DFT results

r2SCAN+rVV10 gives tetragonal Br2CdClTl (P4/mmm) a quadrupole coupling size (Br) of 161 MHz, a highest NQR line (Br) of 80.8 MHz, a field gradient Vzz (Cl) of 12.9 ×10²¹ V/m², a field gradient's asymmetry (Cl) of 0.00, a quadrupole coupling size (Cl) of 25.6 MHz and a highest NQR line (Cl) of 12.8 MHz.